With HSE06, we obtain for the point defect N(i) in monoclinic gallium oxide (charge +1, spin 1, about Cs symmetry, nucleus: Ga with 5 O at 1.91 to 2.09 Å and 1 N at 2.04 Å, 2.04 Å from the atom with the most spin, mean of 2 alike) a N↑ − N↓ in the atom's Voronoi cell of 0.037 electrons, a s contribution to the site's PAW-sphere spin magnetisation of 0.009 electrons, a p-orbital spin population in the atom's PAW sphere of 0.018 electrons and an integrated d spin density inside the atomic PAW sphere of 0.017 electrons.
With LAK on r2SCAN geometries, we obtain for a Ga atom (bonded to 4 O; 3.88 Å from the defect) at an O vacancy holding two H (charge +2; as one H on metal and a hydroxyl; the missing O was bonded to 1 In and 2 Ga; nearest metals Ga at 1.7 Å, In at 2.2 Å, Ga at 2.5 Å, Zn at 3.0 Å and Ga at 3.5 Å) in low-density amorphous InGaZnO4 (5.53 g/cm³) (remark: such values missed their lab check; a learned potential made the glass) a NQCC C_Q for Ga-71 of -10.3 MHz.
With LDA, we obtain for the wurtzite polymorph of AlN (-1% biaxial strain in the (0001) plane of the film) (remark: not checked against measurements) a unit-cell dimension a of 3.057 angstrom and a c lattice parameter of 4.973 angstrom.
Calculations on cubic zinc-blende Al0.67Sc0.33N with Ge substituted on 18.8% of the cation sites and 6.25% of the cation sites left vacant for charge compensation (zero stress, one Al20Sc16Ge9N48 special quasirandom structure (SQS)) with PBEsol (remark: not checked against measurements) yield an E − Ewz of 94.2 meV per formula unit.